First-principles data

Calculations on a free-standing (111) film of 5 cation layers cut from cubic (Fm-3m) HfO2 (with 1 HF taken up on each face per 44 Å² cell) with PBEsol on r²SCAN+rVV10 geometries (remark: not checked against measurements; the film left that phase as it relaxed, and what it became depends on the search) yield a slab energy in excess of the bulk crystal and free HF at 0 K, divided by the total area of both surfaces of 0.146 J/m² and an energy with respect to the bulk monoclinic (P21/c) phase and isolated HF at 0 K of 243.5 meV per cation.
With one-shot HSE06 on r²SCAN+rVV10 orbitals and geometries, we obtain for an unsupported (101) nanosheet comprising 8 cationic layers of orthorhombic Pca21-Hf0.5Zr0.5O2 (polar axis along c, alternating Hf and Zr planes, 1 HF adsorbed per 37 Å² surface cell on each side) (remark: not checked against measurements; includes the effect of the field from its faces' net charge; it may have no barrier to the lower form; only metastable) a slab energy in excess of the bulk crystal and free HF at 0 K, divided by the total area of both surfaces of 0.582 J/m² and an energy with respect to the bulk monoclinic (P21/c) phase and isolated HF at 0 K of 233.3 meV per cation.
Calculations on an unsupported (111) nanosheet comprising 5 cationic layers of orthorhombic Pca21-ZrO2 (c-axis polarization, substitution of 2 F for one O on both sides of the slab (4 per side, cell area 46 Å²)) with PBEsol on r²SCAN+rVV10 geometries (remark: not checked against measurements; includes the effect of the field from its faces' net charge) yield a slab excess energy over the bulk crystal and isolated HF and H2O at 0 K, divided by the combined area of both faces of -0.968 J/m² and a formation energy relative to bulk monoclinic P21/c and gas-phase HF and H2O at 0 K of -224.3 meV per cation.
Calculations on a wurtzite AlN (0001) slab model (space group P63mc, 6 cation layers, no substrate) (2×2 cell, with 1 × (Cl⁻ added on the positive face and H⁺ added on the negative face) per 33 Å² cell, faces named by its polarization as cut) with PBEsol on r²SCAN+rVV10 geometries (remark: not checked against measurements; the film left that phase as it relaxed, and what it became depends on the search) yield a slab energy in excess of the bulk crystal and free HCl at 0 K, divided by the total area of both surfaces of 1.613 J/m² and a total energy minus the energies of bulk wurtzite (B4, P63mc) and isolated HCl at 0 K of 279.6 meV per cation.
With r²SCAN on r²SCAN+rVV10 geometries, we obtain for a wurtzite GaN (0001) slab model (space group P63mc, 6 cation layers, no substrate) (2×2 supercell, 4 Cl⁻ adsorbed on the positive surface and as many H⁺ on the negative surface per 35 Å² cell) (remark: not checked against measurements; the relaxation didn't fully converge; unsure, as the film's gap is nearly or fully closed in r2SCAN+rVV10; includes the effect of the field from its faces' net charge) a slab energy in excess of the bulk crystal and free HCl at 0 K, divided by the total area of both surfaces of 0.174 J/m², a total energy minus the energies of bulk wurtzite (B4, P63mc) and isolated HCl at 0 K of 31.7 meV per cation and a total-energy change per pair of compensating surface charges, relative to the bare film, with HCl consumed (negative if favored) of -3.424 eV.